Computed values

formula	symmetry	case	method	remark	result
4H-SiC	-	vanadium-for-C substitution, 1 × 10²⁰ cm⁻³ neutral defects at C k sites of the 4H polytype, 3 unpaired electrons each, off-site V after relaxation (similar to a vacancy–interstitial pair)	PBEsol (partly with r2SCAN force constants) + T-matrix and Boltzmann transport	the same calculation in r2SCAN missed its lab check; leaves out scattering by the defect's spin or reorientation; from a small supercell, whose images affect the defect strongly	mean phonon-defect scattering rate (2 THz) 0.63 ns⁻¹; mean phonon-defect scattering rate (3 THz) 4.3 ns⁻¹; mean phonon-defect scattering rate (4 THz) 27 ns⁻¹; mean phonon-defect scattering rate (6 THz) 190 ns⁻¹; mean phonon-defect scattering rate (8 THz) 210 ns⁻¹; mean phonon-defect scattering rate (12 THz) 180 ns⁻¹
ZnO	-	As-for-Zn substitution (As_{Zn}), charge +3, defect conc. 1E20 cm-3, w/o free-carrier scattering	HSE06 (partly with r2SCAN force constants) + T-matrix and Boltzmann transport	the same calculation in r2SCAN missed its lab check on dopants that give free carriers; the defect's scattering is probably a little low; the longest shear waves are probably too slow	mean phonon-defect scattering rate (0.5 THz) 0.052 ns⁻¹; mean phonon-defect scattering rate (1 THz) 0.86 ns⁻¹
beta-Ga2O3	C2/m	Cr on Ga's site, octahedral Ga site, neutral, 3 unpaired electrons, 1e20 defects/cm³	r2SCAN + T-matrix and Boltzmann transport	this method missed its lab check; leaves out scattering by the defect's spin or reorientation; the longest shear waves are probably too slow	mean phonon-defect scattering rate (1 THz) 0.032 ns⁻¹
alpha-Al2O3	-	W-for-Al substitution (W_{Al}), charge +3, defect conc. 1E20 cm-3, w/o free-carrier scattering	HSE06 (partly with r2SCAN force constants) + T-matrix and Boltzmann transport	the same calculation in r2SCAN missed its lab check on dopants that give free carriers; the defect's scattering is probably a little low	mean phonon-defect scattering rate (2 THz) 8.1 ns⁻¹; mean phonon-defect scattering rate (3 THz) 260 ns⁻¹; mean phonon-defect scattering rate (4 THz) 400 ns⁻¹; mean phonon-defect scattering rate (6 THz) 170 ns⁻¹; mean phonon-defect scattering rate (8 THz) 210 ns⁻¹; mean phonon-defect scattering rate (12 THz) 210 ns⁻¹
zinc-blende BP	-	Sn-for-P substitution (Sn_{P}), charge -1, defect conc. 1E20 cm-3, w/o free-carrier scattering	PBEsol (partly with r2SCAN force constants) + T-matrix and Boltzmann transport	the same calculation in r2SCAN missed its lab check on dopants that give free carriers	mean phonon-defect scattering rate (1.5 THz) 0.40 ns⁻¹; mean phonon-defect scattering rate (2 THz) 1.6 ns⁻¹; mean phonon-defect scattering rate (3 THz) 21 ns⁻¹; mean phonon-defect scattering rate (4 THz) 450 ns⁻¹; mean phonon-defect scattering rate (6 THz) 73 ns⁻¹; mean phonon-defect scattering rate (8 THz) 85 ns⁻¹